Computed values

F_O defect in amorphous InGaZnO4 with a low mass density of 5.24 g cm⁻³, in place of an O atom that was bonded to two Zn (1.99, 2.00 Å) and two In (2.05, 2.16 Å) by DD-PBE0 (remark: a learned potential made the glass; not checked against measurements; one site in one model; includes a lasting rearrangement of the glass) → Fermi level, counted upwards from the conduction band minimum, at which the ion takes two electrons and parts into a neutral O vacancy and a distant ion (charge +1) 0.05 eV